Calculated properties

Ba2Mg3H10 [C2/m] / r2SCAN+rVV10 / theoretical energy gap: 3.58 eV
Ag$_{2}$CdSiTe$_{4}$ [I$\bar{4}$2m] / hybrid DFT (HSE06) / theoretical minimum direct energy gap: 1.10 eV / calculated density: 5.68 g/cm³ / ΔE vs. competing phases: -4 meV/atom
RbScTe$_{2}$ [R$\bar{3}$m] / DFT (r2SCAN) / ε$_{∞}$ (r2SCAN): 6.98
Mn2GaO2(BO3) [Pbam] / r2SCAN+U / atomic volume: 10.2 Å^3/atom
Li8TiO6 [P63cm] / DFT (r2SCAN) / atomic volume: 9.4 Å^3/atom
Li$_{2}$C$_{6}$H$_{4}$O$_{8}$S$_{2}$·4H$_{2}$O [P$\bar{1}$] / r2SCAN+rVV10 / shear modulus: 14 GPa / Young's modulus: 37 GPa
ZrRhSn [P$\bar{6}$2c] / DFT (r2SCAN) / K$_{0}$: 155 GPa
Ca$_{3}$Al$_{3}$SbSi$_{2}$O$_{14}$ [P321] / hybrid DFT (HSE06) / theoretical minimum direct energy gap: 6.13 eV / theoretical band gap in the presence of spin-orbit coupling: 5.99 eV
HgCd3Te4 [P-43m] / hybrid DFT (HSE06) / theoretical energy gap: 1.12 eV; vs lab value: Cd0.75Hg0.25Te (alloy, F-43m): optical gap = 1.15 eV (film, electrodeposited as x = 0.72, annealed at 300 C with Hg loss, optical absorption)
CaCuO$_{2}$ [P4/mmm] / DFT (r2SCAN) / magnetic moment: 0.00 μ_B/atom
MnCo$_{2}$Ga$_{3}$ [P$\bar{3}$m1], double counting: fixed, bands: r2scan, kelvin: 600 / r2SCAN+DMFT at 600 K with a fixed double counting, paramagnetic / PM-state E$_{gap}$ (DMFT): 0.0 eV / DMFT persistent local moment: 2.01 μ_B / DMFT instantaneous local magnetic moment: 2.67 μ_B
Mn$_{3}$CoSi [P2$_{1}$3] / r2SCAN+DMFT at 600 K with a fixed double counting, paramagnetic / PM-state E$_{gap}$ (DMFT): 0.0 eV / largest DMFT instantaneous local moment m$_{inst}$ along the spin quantisation axis: 2.89 μ_B / largest screened local moment along one axis from paramagnetic DMFT: 2.30 μ_B